First-principles data

formula & case & method & remark & result \\
\hline
F dopant at the O site of amorphous Ga-Zn-O with cation ratio Ga:Zn = 5:1 & O site, first coordination shell in the undefected structure: 3 Ga at 1.81, 1.87, 1.96 Å & HSE06 (relaxed in HSE06) & a learned potential made the glass; not checked against measurements; one site in one model; includes a lasting rearrangement of the glass & transition level ε(+1/-1) measured down from the CBM -0.05 eV \\
a-SiO$_2$ with an OH site density of 4.1 sites/nm² & reaction O-[C4H12NSi]* + AlMe2(OiPr) → O-AlMe(OiPr)* + [C4H12NSi]Me (AlMe2(OiPr) = isopropoxodimethylaluminium) at a full inhibitor layer of bis(dimethylamino)dimethylsilane (bound by SiMe2(NMe2)2 + H* → SiC4H12N* + C2H7N; 2.1 per nm²), simulation cell cross-section 1.45 nm² & optB88-vdW//r²SCAN+rVV10 & not checked against measurements; one patch of a glass that a learned potential made; the slab has a lower form & TS energy relative to separated reactants 0.54 eV; surface reaction barrier starting from the adsorbed state 2.00 eV; ΔE, separated reactants → adsorbed products -1.59 eV; ΔE$_{rxn}$ (separated reactants → separated products) -0.23 eV \\
SiH2(NHtBu)2 adsorbed on β-Si3N4(0001) with 6.0 OH and 6.0 NH per nm² & molecular adsorbate, areal density 0.67 nm⁻² & r²SCAN+rVV10 & the surface is metastable, as it has a lower form & E$_{def}$,surf 0.27 eV; E$_{def}$(adsorbate) 0.09 eV; interaction energy between the distorted adsorbate and distorted surface -1.26 eV; dispersion component of the adsorption energy from the nonlocal correlation functional -0.51 eV \\
H-covered Si(001)-2×1, strained by +1.5% in its plane & reaction H* + H* → H2(g) (recombinative desorption) at the two atoms of one dimer (Si-H and Si-H), 2.44 nm² cell & r²SCAN+rVV10 & - & zero-point vibrational energy correction to the barrier height -0.09 eV; change in the reaction energy on including ZPE, with the products fully separated -0.16 eV \\
isolated neutral Cu–Tc atom pair & lowest state found, referenced to the free atoms & scalar-relativistic r²SCAN & not checked against measurements & E$_{int}$ at R = 0.3 Å 7969.8 eV; E$_{int}$ at R = 0.35 Å 5358.4 eV; E$_{int}$ at R = 0.4 Å 3711.0 eV; E$_{int}$ at R = 0.45 Å 2646.9 eV; E$_{int}$ at R = 0.5 Å 1945.3 eV; E$_{int}$ at R = 0.6 Å 1036.3 eV \\
a (001) superlattice of perovskite SrTiO3 and SrZrO3 & 1 and 1 cation planes in turn, stress-free, space group Pc, pseudocubic axes a ≤ b, single domain at 0 K and fixed strain & DFT (LDA) & the same calculation in r2SCAN+rVV10 missed its lab check; the cell is polar, so this may be a frozen ferroelectric's response; its symmetry isn't settled; omits the quantum motion that keeps real SrTiO3 non-polar & static relative permittivity ε$_r$ (lowest principal value) 41.5; intermediate principal component of the diagonalized static dielectric tensor 60.6; lower bound on the highest principal static permittivity 55 \\
V substituted at the Ti position in non-crystalline TiN & arithmetic mean over sites & RPBE on r²SCAN geometries & not checked against measurements; a learned potential made the glass & substitutional defect formation energy (bulk V and bulk Ti reservoirs) 1.12 eV \\
aqueous cleavage of the Si-Si bond of Si(OH)-Si under the dimer of a nine-atom cage cut from Si(100) and capped with H (a cluster model of silicon) by water & direct reaction in pure water with 3 more waters included explicitly, no intermediate adduct & PBE0-D3(BJ)/SMD//B3LYP-D4 & this method missed its lab check; the change with temperature is unreliable & decadic logarithm of the Eyring–Polanyi rate per bond in s⁻¹ at 80 °C in neat water -1.9; decadic logarithm of the Eyring–Polanyi rate per bond in s⁻¹ at 160 °C in neat water -0.8 \\